[r2SCAN] wurtzite Al₀.₆₇Sc₀.₃₃N with 8.33% Y on the cation sublattice, (0001)-oriented film at +3% biaxial strain, single Al₂₈Sc₁₆Y₄N₄₈ special quasirandom structure (remark: the same calculation in r2SCAN+rVV10 missed its lab check): optical dielectric constant normal to the c-axis = 5.26, high-frequency dielectric constant parallel to the c axis = 5.54
[PBEsol] wurtzite Ga₀.₇₅Sc₀.₂₅N with 4.17% B on the cation sublattice, σ = 0, single SQS configuration, Ga₃₄Sc₁₂B₂N₄₈ (remark: the same calculation in r2SCAN+rVV10 missed its lab check): optical dielectric constant normal to the c-axis = 6.20, high-frequency dielectric constant parallel to the c axis = 6.43